crystal	space group	system	method	work function [eV]
Ca2Au3In5	#36	(100) slab	r2SCAN+rVV10	4.04
Ti3GaC	#63	(130) slab	r2SCAN	4.09